## Br₅CuLi₄ (space group R3m, rhombohedral)
PBEsol results
Debye temperature derived from elastic moduli: 169.2 K